cubic Y-Pt-In compound Y4PtIn12 (space group Im-3m); DFT-r2SCAN; per-atom electron population of the occupied Y(4d) states 2.2; barycentre of the filled part of the Y 4d band referenced to the Fermi energy -2.30 eV; per-atom electron population of the occupied Pt(5d) states 9.0; barycentre of the filled part of the Pt 5d band referenced to the Fermi energy -3.88 eV; per-atom electron population of the occupied In(5s) states 1.1; barycentre of the filled part of the In 5s band referenced to the Fermi energy -5.87 eV
cubic Sc-Zr-Co-Ir compound ScZrCoIr (space group F-43m); DFT-r2SCAN; per-atom electron population of the occupied Sc(3d) states 1.9; barycentre of the filled part of the Sc 3d band referenced to the Fermi energy -2.57 eV; per-atom electron population of the occupied Zr(4d) states 3.1; barycentre of the filled part of the Zr 4d band referenced to the Fermi energy -2.80 eV; per-atom electron population of the occupied Co(3d) states 7.8; barycentre of the filled part of the Co 3d band referenced to the Fermi energy -2.23 eV
tetragonal Tl4InSbCl12 (space group P4/mmm); r2SCAN+rVV10; per-atom electron population of the occupied Tl(6s) states 2.0; thallium 6s band centre (filled states only, valence band top at zero) -2.61 eV; per-atom electron population of the occupied Tl(6p) states 0.7; per-atom electron population of the occupied In(5s) states 0.8; indium 5s band centre (filled states only, valence band top at zero) -5.88 eV; per-atom electron population of the occupied In(5p) states 1.5
CsAuSnS3 (space group C2/m); r2SCAN+rVV10; per-atom electron population of the occupied Sn(5p) states 2.0; per-atom electron population of the occupied S(3p) states 4.7; sulfur 3p band centre (filled states only, valence band top at zero) -2.28 eV